First-principles data

Task: estimate the DFT-r2SCAN result for monoclinic Ca2IrK2O6 (C2/m, no. 12).
Answer: magnetization M 0.00 μB per atom

Q: What does DFT-r2SCAN give for tetragonal CuNi3Se4 (P-4m2, no. 115)?
A: The magnetization M is 0.00 μB per atom.

Task: estimate the DFT-r2SCAN result for monoclinic KO8P2Pu (C2/m, no. 12).
Answer: magnetization M 0.25 μB per atom

Q: What does r2SCAN+rVV10 give for trigonal AgBr8Cu2Rb3 (P-3m1, no. 164)?
A: The magnetization M is 0.00 μB per atom.

Task: estimate the DFT-r2SCAN result for tetragonal NiRhVZn (P4mm, no. 99).
Answer: magnetization M 0.51 μB per atom

Q: What does DFT-r2SCAN give for tetragonal CoPd5Se (P4/mmm, no. 123)?
A: The magnetization M is 0.00 μB per atom.

Q: What does DFT-r2SCAN give for rutile rhodium(IV) oxide?
A: The magnetization M is 0.24 μB per atom.

Task: estimate the DFT-r2SCAN result for trigonal BSn6Ti10 (P-31m, no. 162).
Answer: magnetization M 0.00 μB per atom

Q: What does r2SCAN+U give for Sc3MoO7 (C2221)?
A: The magnetization M is 0.09 μB per atom.

Task: estimate the DFT-r2SCAN result for monoclinic AgCa2O6Pu (C2/m, no. 12).
Answer: magnetization M 0.00 μB per atom

Task: estimate the r2SCAN+U result for tetragonal F6Fe2Na (P4_2nm, no. 102).
Answer: magnetization M 0.11 μB per atom

Task: estimate the DFT-r2SCAN result for orthorhombic CoRh3Sc4 (Pmmm, no. 47).
Answer: magnetization M 0.00 μB per atom